Simulation summary

Compound, Symmetry, Case, Functional, Result
ZrTa₂NbN₄, Cmmm, at 3 GPa, PW91, mean atomic volume 11 Å3/atom
Mn₅Se₈, C2/m, -, RPBE, DOS within ~0.4 eV of EF 0.609 states/eV per atom; spin polarization near EF 6.97 %; largest atomic spin magnetic moment 3.098 Bohr magnetons
WVS₃Se, P3m1, -, HSE06, net magnetic moment μ 0.2 μB/atom
TiNbO₄, Cmmm, -0.75% uniaxial strain along [100], GGA-PBEsol, maximum first-shell bond length around niobium 2.032 Å; mean transverse strain ε_trans 0.129 %
PtV₂P₂Br₂, C2/m, -2% uniaxial strain along [100], GGA-PBE, calculated band gap Eg 0.0 eV
MgSnPbBr₆, P312, at 4 GPa, HSE06@PBE, calculated band gap Eg 2.4 eV
YGaAl₂N₄, P-42m, -, SevenNet-l3i5 (machine-learned potential), shear modulus (VRH average) 52.79 GPa; isotropic Young's modulus in the Voigt–Reuss–Hill (VRH) scheme 141.9 GPa; c11 196.5 GPa; c12 126.3 GPa; c13 128.5 GPa; c33 208.3 GPa
GeSi₂N₄, Pm, -, PET-OMat-S (machine-learned potential), mean atomic volume 11 Å3/atom